DFT results

1. LaPt4In (Cmmm): r²SCAN formation energy per atom -0.90 eV/atom
2. Cu3NbTe3Se (R3m): r2SCAN+rVV10 formation energy relative to the convex hull 2 meV per atom, cohesion energy 4.06 eV/atom, theoretical density 6.23 g/cc, formation enthalpy with spin-orbit coupling -0.383 eV/atom
3. La2AgAl2 (C2/m): r²SCAN spectral extent of optical hyperbolicity 0.00 eV, mean interband ε″ (800–2500 nm) 37
4. ScMgPd14 (P4/mmm): r²SCAN Mg–Pd nearest-neighbor distance 2.77 Å, NN Pd–Pd separation 2.77 Å, Sc–Pd nearest-neighbor distance 2.77 Å
5. Li2TaO3 (C2/m): HSE calculated electronic band gap 1.47 eV
6. Au2HfGa (I4/mmm): r²SCAN 5d orbital population per Au atom (occupied states) 9.5, mean energy of the filled gold 5d states measured from the Fermi level -5.44 eV, 5d orbital population per Hf atom (occupied states) 3.1, mean energy of the filled hafnium 5d states measured from the Fermi level -3.24 eV, 4s orbital population per Ga atom (occupied states) 1.3, mean energy of the filled gallium 4s states measured from the Fermi level -6.78 eV
7. Ba2Au5Ge (Imm2): r²SCAN lightness (L*) 74, CIELAB a* -2, CIE b* 1, CIELAB chroma C* 2
8. W3MoTe2Se2S4 (P3m1): r2SCAN+rVV10 mean atoms-in-molecules (AIM) charge on W 1.10 e, mean atoms-in-molecules (AIM) charge on Mo 1.35 e, mean atoms-in-molecules (AIM) charge on Te -0.29 e, mean atoms-in-molecules (AIM) charge on Se -0.59 e, mean atoms-in-molecules (AIM) charge on S -0.72 e
9. PtS2 (Pbca): r2SCAN+rVV10 5d orbital population per Pt atom (occupied states) 8.6, platinum 5d band centre (filled states only, valence band top at zero) -3.39 eV, 3p orbital population per S atom (occupied states) 4.2, sulfur 3p band centre (filled states only, valence band top at zero) -4.98 eV
10. TbPtIn (P-62m): r²SCAN spectral reflectance R(λ) at 450 nm 50 %, spectral reflectance R(λ) at 550 nm 50 %, spectral reflectance R(λ) at 633 nm 49 %, spectral reflectance R(λ) at 650 nm 49 %
11. Rb3LaAc2S6 (C2/m): r2SCAN+rVV10 hole mass along the b-axis 2.4 mₑ, mh* at 30° from [101] 2.7 mₑ, mh* at 11° from [10−1] 5.1 mₑ
12. YCoFeO5 (P2_1/c): r2SCAN+U Co–O nearest-neighbor distance 1.84 Å, Fe–O nearest-neighbor distance 1.87 Å, Y–O nearest-neighbor distance 2.30 Å
13. Hf2Ti3In3 (Immm): r²SCAN stiffness coefficient c44 75.2 GPa, stiffness coefficient c55 74.9 GPa, stiffness coefficient c66 79.4 GPa
14. Mn2TiS4 (Imma): r²SCAN degree of spin polarisation at the Fermi energy 95 %
15. TlCr3S5 (C2/m): r²SCAN me* 2.50 mₑ
16. DyMn4Al8 (I4/mmm): r²SCAN (remark: 4f levels left out) calculated electronic band gap 0.00 eV
17. ScTaS4 (C2/m): r2SCAN+rVV10 spin-orbit-corrected cohesive energy E_coh 5.57 eV/atom
18. AuSe6Cl2 (P-1): r2SCAN+rVV10 5d orbital population per Au atom (occupied states) 9.4, gold 5d band centre (filled states only, valence band top at zero) -4.12 eV, 4p orbital population per Se atom (occupied states) 4.0, selenium 4p band centre (filled states only, valence band top at zero) -3.70 eV, 3p orbital population per Cl atom (occupied states) 5.5, chlorine 3p band centre (filled states only, valence band top at zero) -3.08 eV
19. BiCu2O2(AsO4) (Pnma): r2SCAN+U mean Bader basin volume V_Bader of Bi 18.5 Å^3, mean Bader basin volume V_Bader of Cu 10.7 Å^3, mean Bader basin volume V_Bader of As 7.4 Å^3, mean Bader basin volume V_Bader of O 12.8 Å^3
20. Sr7CaCo4Fe4O24 (R3m): r2SCAN+U electric field gradient Vzz at Ca 0.04 ×10²¹ V/m², Ca quadrupolar asymmetry parameter ηQ 0.00, Ca quadrupolar coupling magnitude 0.042 MHz, frequency of the uppermost Ca NQR line 0.009 MHz
21. La2YbRhO6 (P21/c): r²SCAN μ_0M_s 0.086 T
22. KYbP3O9 (P-6c2): r²SCAN formation energy per atom -2.59 eV/atom
23. Y2Ni4GaSn3 (P-4m2): r²SCAN formation energy per atom -0.53 eV/atom
24. Cu2C3N3H3I2 (Cmc21): r²SCAN pressure derivative of the band gap 20.6 meV/GPa, calculated hydrostatic deformation potential of the gap (dE_g/dlnV) -0.34 eV, calculated slope of the minimum direct gap vs. ln(V/V0) -0.72 eV, hydrostatic bulk modulus 16.7 GPa